Simulation summary

The reaction O-[C3H9Si]* + HfCp(NMe2)3 → O-Hf(C5H5)(NMe2)2* + [C3H9Si]NMe2 (HfCp(NMe2)3 = (cyclopentadienyl)tris(dimethylamido)hafnium) at a full inhibitor layer of (dimethylamino)trimethylsilane (bound by SiMe3(NMe2) + H* → SiC3H9* + C2H7N; 2.8 per nm²), less one molecule per cell, on amorphous SiO2 with 4.1 OH per nm² (1.45 nm² cell, gas at 10 Pa) was studied in transition-state theory on optB88-vdW//r2SCAN+rVV10 (remark: not checked against measurements; one patch of a glass that a learned potential made; the slab has a lower form; with estimated vibrations), where its log10 of the net rate per site in s⁻¹, ignoring competing reactions (150 °C) equals -24.6, its log10 of the net rate per site in s⁻¹, ignoring competing reactions (250 °C) equals -20.6 and its log10 of the net rate per site in s⁻¹, ignoring competing reactions (350 °C) equals -17.9. gaseous PbF3 (name: lead trifluoride) was studied in r2SCAN-D4//ωB97X-D3(BJ) (remark: not checked against measurements), where its vertical ionization energy equals 11.68 eV, its adiabatic ionization energy equals 10.96 eV, its vertical electron affinity equals 4.20 eV, its adiabatic electron affinity equals 4.77 eV and its anion vertical detachment energy equals 5.01 eV. Hydrogen at the nitrogen position in cubic boron nitride (+2 charge state, 1 × 10²⁰ defects per cm³, excluding phonon scattering by free carriers) was studied in r2SCAN + T-matrix and Boltzmann transport (remark: this method missed its lab check on dopants that give free carriers; the defect's scattering is probably a little low), where its mean phonon-defect scattering rate (3 THz) equals 0.53 ns⁻¹, its mean phonon-defect scattering rate (4 THz) equals 1.8 ns⁻¹, its mean phonon-defect scattering rate (6 THz) equals 12 ns⁻¹, its mean phonon-defect scattering rate (8 THz) equals 63 ns⁻¹, its mean phonon-defect scattering rate (12 THz) equals 240 ns⁻¹ and its mean phonon-defect scattering rate (16 THz) equals 120 ns⁻¹. The reaction SiH2(NEt2)2 → SiH(NEt2)2* + H* (SiH2(NEt2)2 = bis(diethylamino)silane) on clean Ru(0001) (slab cell with a surface area of 1.57 nm²) was studied in rev-vdW-DF2//r2SCAN+rVV10 (remark: not checked against measurements), where its reaction energy (from the separated reactants to the adsorbed products) equals -3.83 eV. Within PBEsol ΔSCF on r2SCAN+rVV10 geometries, a surface Zn atom (bonded to 3 O, and to N of the adsorbate; 1.7 Å below the adsorbate-free surface's top heavy atom) beside intact adsorbed aniline on pristine am-InGaZnO4 surface (areal coverage of 0.86 per square nanometer) (remark: its lab check passed, but had no case like this; one small patch, and a learned potential made the glass) is found to have a core-level Zn 2p3/2 binding-energy shift (relative to the substrate's own line) of 0.30 eV. the (010) surface of non-polar orthorhombic (Pbcn) ZrO2 (with water at a chemical potential of -1.5 eV from a free molecule's energy at 0 K, lowest termination found) was studied in r2SCAN+rVV10 (remark: not checked against measurements; the Pbcn crystal isn't quite a minimum), where its surface energy equals 2.83 J/m² and its water coverage equals 0 H2O per nm². The reaction Si-O + H2O → Si-OH + H-O of one molecule with one Si-O bond in Zn2SiO4 with an amorphous structure (arithmetic mean across 3 typical bonds) was studied in PBE0-D3(BJ) on r2SCAN+rVV10 geometries (remark: the same calculation in r2SCAN+rVV10 missed its lab check on reaction energies; a learned potential made the glass; the search is unsure in glasses with a metal; at some sites the attacked bond doesn't fully break; at some sites it includes a lasting rearrangement of the glass), where its reaction energy (from the free gas and the empty glass, negative if favourable) equals 0.44 eV. an extra W atom in amorphous Ta50C25N25 (relaxed from the largest voids, mean over sites) was studied in r²SCAN (remark: this method missed its lab check; a learned potential made the glass; the glass settled further at some sites; single hops understate the barrier to diffusion), where its barrier of the easiest single hop equals 2.39 eV and its solution energy at the easiest hop's saddle (against bulk W) equals 3.24 eV.